First-principles data

Calculations on a neutral Mg-on-Al antisite (Mg_Al) in AlGaMgO4 in No. 160 (28-atom supercell) with DFT (PBEsol) yield a total spin magnetic moment of the cell of 0.987 μ_B and a largest on-site spin moment of 0.103 μ_B.

With DFT (r2SCAN), we obtain for a (11-20) slab of AlB2P2As in No. 156 (d_slab = 5.0 Å) an electron work function of 5.41 eV.

Calculations on a neutral Th-on-Y antisite (Th_Y) in YTh3 in No. 221 (32-atom supercell) with DFT (r2SCAN) yield a density of electronic states g(E) within roughly 0.4 eV on either side of the Fermi level of 1.499 states/eV per atom.

Calculations on YSc2InN4 in No. 139 with PET-OMAD-S (machine-learned potential) (remark: without LO-TO splitting) yield a highest optical phonon frequency at Γ of 546 cm^-1.

With DFT-LDA, we obtain for Cu on the Ni site (Cu_Ni) in MnFeNi2 in No. 123 (x_Cu = 6.25%) a density of electronic states g(E) within roughly 0.4 eV on either side of the Fermi level of 1.090 states/eV per atom, a spin polarisation near the Fermi level of -22.44 %, a total spin magnetic moment of the cell of 57.34 μ_B and a largest on-site spin moment of 3.133 μ_B.

Calculations on the (110) surface of gamma-CuBr in F-43m (8.1 Å film) with DFT (PBE) (remark: doubtful: this method may have relaxed the cell to another structure than the given one) yield an EA of 3.51 eV.

Calculations on Mg on the Si site (Mg_Si) (site 4 of 4) in GeSi4 in No. 166 (x_Mg = 4.17%) with r2SCANh yield a computed widest gap in the density of states around EF of 0.267 eV and a computed gap between the highest occupied and lowest unoccupied levels of 0.000 eV. In experiments on Si0.8Ge0.2 (alloy, amorphous), the optical gap is 1.62 eV (film, hydrogenated (a-Si1-xGex:H), glow discharge).

With PBEsol+D3, we obtain for a (100) slab of GeSiO4 in No. 113 (d_slab = 8.6 Å) a computed band gap Eg of 2.97 eV.